Computed values

A defect pair of titanium substituting for zirconium and magnesium substituting for zirconium in m-zirconium oxide (charge state -1, total spin 1/2, approximate point group C1) was studied in r²SCAN on HSE06 geometries (remark: this charge is never the stable one), where its total magnesium spin population equals 0.00 electrons, its total oxygen spin population equals 1.04 electrons, its total titanium spin population equals 0.00 electrons and its total zirconium spin population equals -0.04 electrons.